At the DFT-r2SCAN level, the (011) facet of SrMo5O8 (P2_1/c) shows a surface energy of 1.11 J m⁻².
At the DFT-r2SCAN level, the (100) facet of Na2SrGe (Fm-3m) (remark: perhaps lowered by a distortion) shows a surface energy of 0.55 J m⁻².
At the DFT-r2SCAN level, the (100) facet of Bi2Tc2O7 (Ima2) shows a surface energy of 0.99 J m⁻².
At the r2SCAN+rVV10 level, the (011) facet of CrThS3 (Pnma) (remark: may be polar) shows a surface energy of 1.04 J m⁻².
At the DFT-r2SCAN level, the (0001) facet of Cs7Sc4VS12 (P3m1) (remark: may be polar) shows a surface energy of 0.47 J m⁻².
At the r2SCAN+rVV10 level, the (01-13) facet of CsRb2I2 (P-3m1) shows a surface energy of 0.15 J m⁻².
At the r2SCAN+rVV10 level, the (010) facet of Ag3CuTeS (P2_1) shows a surface energy of 0.33 J m⁻².
According to DFT-r2SCAN, the (100) facet of LiPt2Al (P2_1) has a surface energy of 1.30 J m⁻².